Calculated properties

When CoAg [Pm-3m] is calculated with DFT (LDA) (remark: doubtful: it includes the strain energy of another functional's geometry), the energy relative to the Cmmm structure is 33.88 meV/atom.